DFT results

According to r2SCAN with HSE06 band edges, Alᵢ in Si (atoms exchanged with reservoirs of the pure elements) (remark: a lower state may be missing; not checked against measurements) has a midgap formation energy of 2.79 eV and a stable charge state q at midgap E_F of 1 e.
At the r2SCAN-D4//ωB97X-D3(BJ) level, the gas-phase dissociative ionization e⁻ + AlMe2F → AlMeF + CH3⁺ + 2 e⁻ (remark: not checked against measurements) shows a reaction threshold energy from thermochemistry at 0 K of 13.43 eV.
According to PBEsol, B2 CuZn (remark: not checked against measurements) has a total Fermi surface area, summed over both spins of 43.3 Å⁻², a mean Fermi velocity v_F of 13.6 ×10⁵ m/s and a Fermi-level DOS per atom of 0.244 states/(eV atom).
At the r2SCAN+rVV10//rev-vdW-DF2 level, the surface step MoCl₄* + B* → MoCl₃* + BCl* on an Mo(110) slab carrying 23.2 preadsorbed B atoms per nm² (surface cell area 1.12 nm²) (remark: the same calculation in rev-vdW-DF2 missed its lab check on clean surfaces' barriers; an adsorbed state may be short-lived; the barrier may be too high, as the path starts above the reactants' lowest state) shows an E_act vs. separately adsorbed reactants of 1.23 eV.